Relaxed structures from a DFT study of N on O's site in amorphous Ga-Zn oxide (Ga:Zn = 2:1)

They can include metastable forms and reference structures, such as a clean host or a free molecule. Learned potentials proposed many of the starting structures, and made any amorphous part.

A periodic cell (Ga48NO95Zn24, charge -1), relaxed in HSE06:
168
Lattice="12.7984 0 0 0 12.7984 0 0 0 12.7984" pbc="T T T"
O 0.489 0.418 0.111
Ga 6.65 0.51 0.055
Ga 8.287 3.3 0.055
Ga 12.592 4.742 0.148
O 7.659 9.24 0.118
O 6.623 4.192 0.449
O 10.423 1.441 0.452
O 5.242 11.063 0.776
O 9.013 6.587 0.903
Zn 12.549 7.917 0.854
Ga 9.736 12.557 0.859
Ga 3.496 1.383 0.998
O 9.743 4.024 1.016
O 5.366 1.479 1.064
Ga 4.572 7.489 1.068
O 12.384 3.111 1.215
Zn 3.044 4.577 1.172
Zn 7.193 5.917 1.222
O 7.894 12.659 1.254
Zn 9.038 8.542 1.405
Ga 6.472 9.893 1.402
O 12.099 5.994 1.547
O 2.5 2.78 1.661
O 10.942 8.909 1.689
Ga 10.678 2.666 1.813
Ga 6.044 3.03 1.843
O 2.815 12.739 1.848
O 3.878 6.114 2.033
Zn 0.928 12.511 1.959
O 7.774 2.574 2.13
Zn 10.272 5.587 2.113
O 5.651 8.45 2.231
O 1.069 7.81 2.316
Zn 4.07 11.466 2.34
O 10.741 12.085 2.281
Ga 11.506 10.494 2.541
O 0.54 10.657 2.469
Ga 0.947 2.759 2.61
O 7.683 10.444 2.685
O 0.26 1.152 3.017
O 4.804 3.738 2.968
O 6.707 5.779 3.04
O 3.438 9.746 2.978
Ga 7.233 12.219 2.955
Ga 1.662 9.334 3.124
Ga 0.47 6.249 3.155
O 0.576 4.367 3.404
O 5.456 12.392 3.379
O 10.312 2.241 3.519
O 8.674 7.989 3.471
Ga 4.92 5.683 3.562
Zn 10.59 8.151 3.698
Ga 8.473 2.257 3.798
O 9.631 5.319 3.925
Ga 4.795 8.973 4.005
O 8.155 0.435 4.117
Ga 8.058 6.284 4.143
Zn 11.584 0.902 4.188
O 11.849 6.873 4.239
O 11.082 9.896 4.231
Zn 7.571 9.322 4.405
Ga 4.104 3.184 4.636
O 4.536 7.258 4.603
O 2.299 2.92 4.732
O 1.6 6.182 4.726
O 1.711 9.178 4.97
O 2.86 12.435 4.976
Ga 4.68 12.742 5.002
O 7.76 3.306 5.061
N 5.916 9.959 5.06
O 5.144 1.788 5.183
Ga 10.957 5.598 5.209
Ga 1.178 4.405 5.278
O 4.52 4.869 5.262
Zn 1.881 1.173 5.678
O 12.77 1.348 5.75
O 7.414 6.681 5.739
O 10.624 12.296 5.696
Zn 2.09 10.905 5.829
Zn 8.622 12.405 5.768
O 12.115 4.377 5.86
Ga 1.542 7.619 5.862
Ga 11.29 10.532 5.899
Ga 6.734 2.377 6.192
Ga 4.362 6.435 6.284
O 0.175 10.968 6.453
O 10.207 6.538 6.641
O 8.067 10.742 6.603
O 5.149 12.333 6.717
Ga 6.068 10.696 6.797
Ga 11.677 0.485 6.876
O 7.771 0.986 6.875
O 1.815 4.521 7.077
O 2.878 7.168 7.072
Ga 8.412 6.429 7.188
O 0.254 7.407 7.184
O 10.602 9.45 7.162
O 2.79 1.634 7.431
O 10.533 1.828 7.398
Zn 11.53 3.435 7.38
Ga 11.326 7.831 7.49
O 5.739 2.941 7.592
Zn 4.678 1.231 7.72
O 5.469 6.362 7.758
O 5.036 9.325 7.809
O 2.415 10.785 7.808
Zn 1.528 6.162 8.145
Ga 8.987 1.28 8.187
Ga 2.076 3.108 8.168
O 8.099 5.018 8.279
O 7.945 7.883 8.309
Ga 0.629 11.017 8.252
Zn 6.102 4.633 8.441
Ga 8.465 10.937 8.402
O 12.479 12.638 8.365
Ga 6.064 7.942 8.487
O 0.248 2.811 8.733
O 6.672 11.265 8.67
O 9.478 12.415 8.842
Ga 3.634 9.968 8.863
O 10.82 4.333 9.039
O 10.936 7.569 9.277
O 8.408 2.424 9.427
Ga 0.156 1.13 9.548
Ga 9.056 4.124 9.551
Ga 9.267 8.214 9.625
O 5.207 1.031 9.692
O 0.128 10.237 9.766
O 2.754 3.397 9.861
O 0.796 5.588 9.863
O 8.896 9.963 9.919
Ga 12.364 4.18 9.98
O 2.695 8.728 9.959
Ga 5.717 12.057 9.986
O 1.742 0.54 10.14
Zn 6.632 2.332 10.259
O 6.13 4.2 10.322
O 5.685 8.111 10.276
O 4.28 10.975 10.281
Zn 3.457 1.683 10.439
Zn 10.43 12.317 10.507
Zn 12.333 7.065 10.57
O 11.575 1.015 10.719
O 3.845 5.961 10.803
Ga 3.956 7.741 10.887
Ga 1.244 9.537 10.992
O 8.75 7.264 11.084
Ga 2.543 4.697 11.181
O 8.862 4.423 11.377
O 6.758 12.054 11.494
O 12.612 3.337 11.561
Zn 8.19 10.707 11.628
Zn 6.997 7.824 11.656
Ga 5.346 4.904 11.78
O 11.428 5.745 11.752
Ga 1.823 12.598 11.823
O 0.304 8.244 11.859
O 7.518 1.885 12.003
Ga 9.637 5.954 12.027
O 3.412 0.722 12.099
O 2.043 10.803 12.067
O 9.832 11.569 12.137
Zn 3.995 10.512 12.203
Ga 12.1 1.71 12.378
O 3.926 3.894 12.351
O 3.849 8.514 12.559
O 1.567 5.166 12.695
O 5.859 6.59 12.714
